Simulation summary

According to GLLB-SC, SnGeSSe (No. 26) has a hole effective mass (harmonic mean over directions) of 0.281 m0.
According to DFT-PBEsol, InNiTh (No. 189) has a volume per atom of 21 Å³ per atom.